elemental iron in Fm-3m, (111)-oriented surface, 7.9 Å thick film by PET-MAD-S 1.6 (machine-learned potential) → E_surf 2.85 J/m² [measured: Fe (δ, Im-3m): mean surface energy 1.91 J/m² (at melting point, in argon, zero creep)]
Co3Pt5GeSi7 in Pm by r2SCAN meta-GGA → lattice parameter along the a axis 7.972 Å, b lattice parameter 3.502 Å, c-axis lattice parameter 8.001 Å, interaxial angle β in the conventional cell 95.95 °
C2HfSi in P6_3mc, (10-10)-oriented surface, 11.7 Å thick film by DFT (PBE) → E_surf 1.30 J/m²
Br2GeI2Pb in P2/m by rVV10 (remark: without LO-TO splitting) → highest-frequency Γ mode without LO–TO splitting 150 cm-1
AsGaInSb in R3m, C-for-As substitution, 1 out of 7 by DFT (PBE) (remark: doubtful) → substitutional energy 2.94 eV
Al2AsGa2P2Sb in Cm, (010)-oriented surface, 8.0 Å thick film by DFT (PBEsol) → electron affinity 4.24 eV
ordered Al1.5Ga0.5O3 in Cm, Zn-for-Ga substitution, 1 out of 4 by SevenNet-l3i5 (machine-learned potential) → substitutional energy 2.77 eV
Ge2BiSb3Te8 in Cm, sheet, 2 layers by r²SCAN+rVV10 (remark: doubtful) → ionization potential 4.21 eV
MnP-type palladium monosilicide, (010)-oriented surface, 13.8 Å thick film by r2SCAN meta-GGA → E_surf 1.47 J/m²
ordered InSe0.5S0.5 in P3m1, isolated sheet, 3-layer-thick film by HSE06@PBE → computed energy band gap 1.55 eV
Al2AuCuO4 in P-6m2, neutral O-site vacancy (next to 3 Al and 1 Cu), 32-site supercell, all Δμ = 0 relative to the elemental phases by SevenNet-l3i5 (machine-learned potential) → E_form 5.16 eV
rutile tungsten(IV) oxide, (001)-oriented surface, 4.0 Å thick film by DFT (PBEsol) → avg. NN distance rNN 1.947 Å, distance between the top and bottom atomic planes of the slab 2.534 Å, minimum interatomic distance 1.942 Å